1. SrPO3F (space group P21/c), (001) surface: band alignment (HSE06, as a correction to r2SCAN) (remark: about 0.5 eV more on a face of like energy) barrier for electrons from cubic SiC by HSE06 3.32 eV
2. spinel ZnGa2O4 (space group Fd-3m), (100) surface: band alignment (HSE06, as a correction to r2SCAN) barrier for electrons from cubic SiC by HSE06 1.17 eV, barrier for holes from cubic SiC by HSE06 1.00 eV, limiting barrier from cubic SiC by HSE06 at the most stable face 1.00 eV
3. alumotantite (aluminum orthotantalate), (001) surface: band alignment (HSE06, as a correction to r2SCAN) barrier for electrons from cubic SiC by HSE06 0.40 eV, barrier for holes from cubic SiC by HSE06 2.36 eV, limiting barrier from cubic SiC by HSE06 at the most stable face 0.40 eV
4. orthorhombic AgTa3O8 (space group Ibam), (011) surface: band alignment (HSE06, as a correction to r2SCAN) barrier for electrons from cubic SiC by HSE06 -0.09 eV, barrier for holes from cubic SiC by HSE06 1.58 eV, limiting barrier from cubic SiC by HSE06 at the most stable face -0.09 eV